Calculated properties

Compound; Space group; Functional; Result
tetragonal Mg₅RhAg intermetallic; P4/mmm, tetragonal; r2SCAN; "interband ε2 (0.5 eV) 69; interband ε2 (0.75 eV) 55; interband ε2 (1 eV) 34; interband ε2 (1.25 eV) 23; interband ε2 (1.5 eV) 16; interband ε2 (2 eV) 10"
hexagonal platinum indium gallium germanide (PtIn₃Ga₃Ge₂); P-62m, hexagonal; r2SCAN; "interband ε2 (0.5 eV) 148; interband ε2 (0.75 eV) 102; interband ε2 (1 eV) 86; interband ε2 (1.25 eV) 76; interband ε2 (1.5 eV) 50; interband ε2 (2 eV) 34"
tetragonal Ta₂Co₂RuIrZn₂; P-4m2, tetragonal; r2SCAN; "interband ε2 (0.5 eV) 21; interband ε2 (0.75 eV) 29; interband ε2 (1 eV) 25; interband ε2 (1.25 eV) 22; interband ε2 (1.5 eV) 20; interband ε2 (2 eV) 20"
orthorhombic CaPtInSn intermetallic; Amm2, orthorhombic; r2SCAN; "interband ε2 (3 eV) 12; interband ε2 (5 eV) 6.2"
orthorhombic CaPdAl₃ intermetallic; Pnma, orthorhombic; r2SCAN; "interband ε2 (0.5 eV) 64; interband ε2 (0.75 eV) 70; interband ε2 (1 eV) 38; interband ε2 (1.25 eV) 26; interband ε2 (1.5 eV) 22; interband ε2 (2 eV) 20"
VCrMn2; Fm-3m; r2SCAN; "interband ε2 (0.5 eV) 10; interband ε2 (0.75 eV) 5.7; interband ε2 (1 eV) 4.9; interband ε2 (1.25 eV) 7.4; interband ε2 (1.5 eV) 15; interband ε2 (2 eV) 22"
hexagonal Y₃Ir₂AuZn₃ intermetallic; P-62m, hexagonal; r2SCAN; "interband ε2 (3 eV) 16; interband ε2 (5 eV) 7.1"
monoclinic Ba₂GaSn₃ intermetallic; Cm, monoclinic; r2SCAN; "interband ε2 (0.5 eV) 16; interband ε2 (0.75 eV) 9.3; interband ε2 (1 eV) 8.9; interband ε2 (1.25 eV) 9.9; interband ε2 (1.5 eV) 12; interband ε2 (2 eV) 15"
monoclinic barium platinum tin antimonide (BaPt₂SnSb); P2₁/m, monoclinic; r2SCAN; "interband ε2 (0.5 eV) 41; interband ε2 (0.75 eV) 38; interband ε2 (1 eV) 34; interband ε2 (1.25 eV) 29; interband ε2 (1.5 eV) 25; interband ε2 (2 eV) 13"
ScIr2Ga2; P4/mbm; r2SCAN; "interband ε2 (0.5 eV) 61; interband ε2 (0.75 eV) 42; interband ε2 (1 eV) 26; interband ε2 (1.25 eV) 20; interband ε2 (1.5 eV) 21; interband ε2 (2 eV) 13"
cubic sodium lutetium palladium oxide (NaLuPd₆O₈); Pm-3, cubic; r2SCAN; "interband ε2 (3 eV) 9.6; interband ε2 (5 eV) 3.6"
Cu3Co3Se8; R-3m; r2SCAN; "interband ε2 (3 eV) 9.6; interband ε2 (5 eV) 4.3"
B33 HfPt; -; r2SCAN; "interband ε2 (0.5 eV) 48; interband ε2 (0.75 eV) 48; interband ε2 (1 eV) 45; interband ε2 (1.25 eV) 31; interband ε2 (1.5 eV) 23; interband ε2 (2 eV) 19"
Sr2Au2SbP; P-6m2; r²SCAN+rVV10; "interband ε2 (3 eV) 11; interband ε2 (5 eV) 6.6"
cubic palladium aluminum silicide (PdAlSi); F-43m, cubic; r2SCAN; "interband ε2 (3 eV) 16; interband ε2 (5 eV) 6.8"
tetragonal Co₂Si₃P; P-4m2, tetragonal; r2SCAN; "interband ε2 (3 eV) 8.2; interband ε2 (5 eV) 11"
hexagonal SrMgAu intermetallic; P-62m, hexagonal; r2SCAN; "interband ε2 (3 eV) 4.2; interband ε2 (5 eV) 5.1"
tetragonal lanthanum platinum zinc phosphide (La₂Pt₃ZnP₄); P-4m2, tetragonal; r2SCAN; "interband ε2 (0.5 eV) 75; interband ε2 (0.75 eV) 45; interband ε2 (1 eV) 30; interband ε2 (1.25 eV) 20; interband ε2 (1.5 eV) 16; interband ε2 (2 eV) 13"
monoclinic calcium silver silicide (Ca₃AgSi₃); C2/m, monoclinic; r2SCAN; "interband ε2 (3 eV) 14; interband ε2 (5 eV) 6.5"
beta1-Cu3Al; Fm-3m; r2SCAN; "interband ε2 (3 eV) 13; interband ε2 (5 eV) 6.0"
orthorhombic Pt₃Bi₂ intermetallic; Ibam, orthorhombic; r2SCAN; "interband ε2 (0.5 eV) 102; interband ε2 (0.75 eV) 66; interband ε2 (1 eV) 48; interband ε2 (1.25 eV) 36; interband ε2 (1.5 eV) 27; interband ε2 (2 eV) 18"
Rh2CuGa; Fm-3m; r2SCAN; "interband ε2 (0.5 eV) 27; interband ε2 (0.75 eV) 34; interband ε2 (1 eV) 24; interband ε2 (1.25 eV) 17; interband ε2 (1.5 eV) 16; interband ε2 (2 eV) 18"
cubic ScRhIrAl intermetallic; F-43m, cubic; r2SCAN; "interband ε2 (3 eV) 9.1; interband ε2 (5 eV) 17"
YPtAl4Ge2; R-3m; r2SCAN; "interband ε2 (0.5 eV) 10; interband ε2 (0.75 eV) 18; interband ε2 (1 eV) 17; interband ε2 (1.25 eV) 12; interband ε2 (1.5 eV) 14; interband ε2 (2 eV) 24"
hexagonal lanthanum monotelluride; P6₃/mmc, hexagonal; r²SCAN+rVV10; "interband ε2 (3 eV) 4.9; interband ε2 (5 eV) 8.8"
monoclinic ordered PdSn₀.₇₅Ge₀.₂₅; Pm, monoclinic; r2SCAN; "interband ε2 (3 eV) 13; interband ε2 (5 eV) 8.0"
CaGa; Pnma; r2SCAN; "interband ε2 (3 eV) 9.0; interband ε2 (5 eV) 5.7"
TaNi2Ru; P4/mmm; r2SCAN; "interband ε2 (0.5 eV) 31; interband ε2 (0.75 eV) 34; interband ε2 (1 eV) 36; interband ε2 (1.25 eV) 35; interband ε2 (1.5 eV) 41; interband ε2 (2 eV) 43"
cubic copper vanadium sulfide (CuV₂S₄); Fd-3m, cubic; r2SCAN; "interband ε2 (3 eV) 9.2; interband ε2 (5 eV) 7.5"
trigonal lithium neodymium antimonide (Li₃NdSb₂); P-3m1, trigonal; r2SCAN; "interband ε2 (0.5 eV) 0.10; interband ε2 (0.75 eV) 0.02; interband ε2 (1 eV) 2.4; interband ε2 (1.25 eV) 9.9; interband ε2 (1.5 eV) 11; interband ε2 (2 eV) 14"
monoclinic Ca₄IrZn intermetallic; C2/c, monoclinic; r2SCAN; "interband ε2 (0.5 eV) 77; interband ε2 (0.75 eV) 49; interband ε2 (1 eV) 36; interband ε2 (1.25 eV) 25; interband ε2 (1.5 eV) 17; interband ε2 (2 eV) 10"
cubic Cr₂MnFe intermetallic; F-43m, cubic; r2SCAN; "interband ε2 (0.5 eV) 23; interband ε2 (0.75 eV) 33; interband ε2 (1 eV) 22; interband ε2 (1.25 eV) 30; interband ε2 (1.5 eV) 19; interband ε2 (2 eV) 23"